With r2SCAN+rVV10, we obtain for antimony on the niobium site in NbWTe4 in P-6m2 (1-in-4 replacement) an electronic DOS in a window of about ±0.4 eV centered on the Fermi energy of 0.284 states/eV per atom.
With PBEsol, we obtain for Ta3Nb4VC2N6 in Cm an electronic DOS in a window of about ±0.4 eV centered on the Fermi energy of 0.354 states/eV per atom and an energy of mixing ΔE_mix (reference states: Ta3Nb4VN8 and Ta3Nb4VC8, both in space group Cm) of -27.49 meV per atom.
Calculations on Hf substituting for Ir in IrO2 in P42/mnm (1 in 8) with PBEsol yield an electronic DOS in a window of about ±0.4 eV centered on the Fermi energy of 0.445 states/eV per atom.
With AM05, we obtain for HfTaCr4N6 in P3m1 (remark: not the ground state) an electronic DOS in a window of about ±0.4 eV centered on the Fermi energy of 0.635 states/eV per atom, a spin polarization ratio near the Fermi energy of 30.78 % and a maximum site-projected spin moment of 1.867 Bohr magnetons.
With r2SCAN, we obtain for La2Zn6PbSi3 in P-6m2 an electronic DOS in a window of about ±0.4 eV centered on the Fermi energy of 0.438 states/eV per atom.
With PBEsol, we obtain for barium on the lanthanum site in LaPt5 in P6/mmm (1-in-6 replacement) an electronic DOS in a window of about ±0.4 eV centered on the Fermi energy of 0.644 states/eV per atom.
Calculations on a neutral carbon vacancy in Nb6CN2 in P-3m1 (cell size N_atoms = 36) with PBEsol yield an electronic DOS in a window of about ±0.4 eV centered on the Fermi energy of 0.522 states/eV per atom.
Calculations on neutral antisite cobalt on the platinum sublattice (next to 2 Co, 2 Pt and 6 Si) in CoPt2NiSi4 in Pm (cell size N_atoms = 32) with LDA yield an electronic DOS in a window of about ±0.4 eV centered on the Fermi energy of 0.287 states/eV per atom.
With rev-vdW-DF2, we obtain for TaMoS2Se2 in P-6m2 an electronic DOS in a window of about ±0.4 eV centered on the Fermi energy of 0.468 states/eV per atom.
Calculations on arsenic on the silicon site (site 2 of 3) in Ir2Pt2GeSi3 in Pm (As doping level: 16.7%) with PBE yield an electronic DOS in a window of about ±0.4 eV centered on the Fermi energy of 0.215 states/eV per atom.
With PBE, we obtain for RuCuAl4 in R-3m an electronic DOS in a window of about ±0.4 eV centered on the Fermi energy of 0.391 states/eV per atom.
Calculations on Ba2Pd4Bi3As in I4mm with rVV10 yield an electronic DOS in a window of about ±0.4 eV centered on the Fermi energy of 0.586 states/eV per atom.
With PBEsol, we obtain for HfTiN2 in P4/mmm (+2% biaxial strain in the (001) plane) an electronic DOS in a window of about ±0.4 eV centered on the Fermi energy of 0.407 states/eV per atom.
Calculations on Zr2Fe in I4/mcm with r2SCAN yield an electronic DOS in a window of about ±0.4 eV centered on the Fermi energy of 0.968 states/eV per atom.
Calculations on SnSi4C3Ge2 in Cm with r2SCAN yield an electronic DOS in a window of about ±0.4 eV centered on the Fermi energy of 0.150 states/eV per atom.
With PBE, we obtain for Si2CGe in P3m1 an electronic DOS in a window of about ±0.4 eV centered on the Fermi energy of 0.223 states/eV per atom.
With PBEsol, we obtain for a neutral Pt vacancy in L12 Fe3Pt in Pm-3m (32-atom cell) an electronic DOS in a window of about ±0.4 eV centered on the Fermi energy of 1.179 states/eV per atom, a spin polarization ratio near the Fermi energy of -39.35 %, a net spin magnetization integrated over the cell of 65.55 Bohr magnetons and a maximum site-projected spin moment of 2.627 Bohr magnetons.
Calculations on PtAuSn4 in R-3m with PBE (remark: doubtful) yield an electronic DOS in a window of about ±0.4 eV centered on the Fermi energy of 0.487 states/eV per atom.
Calculations on FeSi2 in P4/mmm with PBE yield an electronic DOS in a window of about ±0.4 eV centered on the Fermi energy of 0.365 states/eV per atom.
With MS2, we obtain for A15 niobium-germanium (remark: doubtful) an electronic DOS in a window of about ±0.4 eV centered on the Fermi energy of 1.021 states/eV per atom.
Calculations on the neutral barium self-interstitial in BaSr3 in Fm-3m (cell size N_atoms = 32) with r2SCAN yield an electronic DOS in a window of about ±0.4 eV centered on the Fermi energy of 1.353 states/eV per atom.
Calculations on a neutral Ag vacancy (site 6 of 10) in Ag10Cu2Sn3Sb in Pm (32-atom cell) with r2SCAN yield an electronic DOS in a window of about ±0.4 eV centered on the Fermi energy of 0.275 states/eV per atom.
Calculations on TaAl4 in C2/m with PBE yield an electronic DOS in a window of about ±0.4 eV centered on the Fermi energy of 0.504 states/eV per atom and a largest normal-mode wavenumber at the simulation cell's Brillouin-zone center of 359.2 cm-1.
With PBEsol, we obtain for Mg4Ag3Au in Im-3m an electronic DOS in a window of about ±0.4 eV centered on the Fermi energy of 0.288 states/eV per atom, a largest normal-mode wavenumber at the simulation cell's Brillouin-zone center of 259.7 cm-1 and an energy of mixing ΔE_mix (reference states: MgAu and MgAg, both in space group Pm-3m) of -4.113 meV per atom.